Calculations on AlTiO3I (R-3, no. 148) with r2SCAN with independent particles and G0W0's gap yield an ε∞ (IPA) of 3.26.
With r2SCAN+rVV10 with independent particles and r2SCAN+rVV10's gap, we obtain for BiSI (Pnma, no. 62) an ε∞ (IPA) of 8.59 and a difference in optical absorption threshold between polarizations of 0.26 eV.
Calculations on K2ZnPF (P63/mmc) with r2SCAN+rVV10 with independent particles and HSE06's gap yield an ε∞ (IPA) of 4.77, a difference in optical absorption threshold between polarizations of 2.26 eV, a maximum theoretical power conversion efficiency (PCE) of a solar absorber layer 500 nm thick of 18.0 % and an α(589 nm) of 0.63 per μm.
With r2SCAN+rVV10 with independent particles and HSE06's gap, we obtain for Mg2ZnBN3 (P63/mmc, no. 194) an ε∞ (IPA) of 4.31, a difference in optical absorption threshold between polarizations of 2.94 eV, a maximum theoretical power conversion efficiency (PCE) of a solar absorber layer 500 nm thick of 18.7 % and an α(589 nm) of 0.00 per μm.
With r2SCAN+rVV10 with independent particles and r2SCAN+rVV10's gap, we obtain for ordered HfSe0.5S1.5 (R-3m, no. 166) an ε∞ (IPA) of 8.71 and a difference in optical absorption threshold between polarizations of 0.44 eV.
Calculations on TeI3Br (Immm, no. 71) with r2SCAN with independent particles and optB86b-vdW's gap yield an ε∞ (IPA) of 17.99 and a difference in optical absorption threshold between polarizations of 0.37 eV.
Calculations on Ba2SrUO6 (R-3) (gap: HSE06, wavelength: 589, thickness: 500) with PBEsol with independent particles and HSE06's gap yield an ε∞ (IPA) of 4.02.
Calculations on KSnAs (P63mc, no. 186) with r2SCAN+rVV10 with independent particles and r2SCAN+rVV10's gap yield an ε∞ (IPA) of 9.61 and a difference in optical absorption threshold between polarizations of 0.43 eV.
Calculations on BaCuScTe3 (Cmcm, no. 63) with r2SCAN+rVV10 with independent particles and HSE06's gap yield an ε∞ (IPA) of 9.03, a difference in optical absorption threshold between polarizations of 0.60 eV, a maximum theoretical power conversion efficiency (PCE) of a solar absorber layer 500 nm thick of 16.6 % and an α(589 nm) of 7.24 per μm.
Calculations on ordered Rb0.5K0.5Se (P-62m, no. 189) (gap: HSE06, wavelength: 480, thickness: 500) with r2SCAN+rVV10 with independent particles and HSE06's gap yield an ε∞ (IPA) of 3.55.
Calculations on Sr3NbSb3O (Pnma, no. 62) with r2SCAN+rVV10 with independent particles and HSE06's gap yield an ε∞ (IPA) of 9.44, a difference in optical absorption threshold between polarizations of 0.28 eV and an α(589 nm) of 34.05 per μm.
Calculations on BaUO2F4 (C2/m, no. 12) with an independent-particle absorption spectrum (r2SCAN, shifted to HSE06's gap) yield an ε∞ (IPA) of 2.73, an Abbe value of 59.4, a difference in optical absorption threshold between polarizations of 0.35 eV and a theoretical absorption onset relative to the band gap of 1.26 eV.